Calculations on InGaAlN3 in Imm2 (+2.4% biaxial strain in the (001) plane) with DFT-PBE yield a hole mass (harmonic mean over directions) of 0.332 m_e, an energy relative to the unstrained cell of 8.959 meV/atom and a mean in-plane stress, positive in tension of 4.567 GPa.
With DFT (LDA), we obtain for rhombohedral KLaO2 in R-3m, No. 166 (biaxial ε_∥ = +3.6%, (10-10) plane) a hole mass (harmonic mean over directions) of 1.602 m_e, an energy relative to the unstrained cell of 18.83 meV/atom and a mean in-plane stress, positive in tension of 4.652 GPa.
With DFT (r2SCAN), we obtain for ZrSnO4 in C2 (+1.5% biaxial strain in the (001) plane) (remark: doubtful) a hole mass (harmonic mean over directions) of 3.503 m_e.
Calculations on rhombohedral In2N5Sc2Y in R-3m, No. 166 with DFT-PBE yield a hole mass (harmonic mean over directions) of 0.421 m_e.